At the GGA-PBEsol level, interstitial O at the asymmetric 52.2° grain boundary (3 -4 0)/(2 -11 10) (Σ75) in fcc Rh (site ranked 148 of 164 from the most stable by a learned potential, 0.92 solute atoms per nm²) (remark: not checked against measurements) shows a segregation energy from its most stable site in bulk Rh (negative if bound) of -0.12 eV.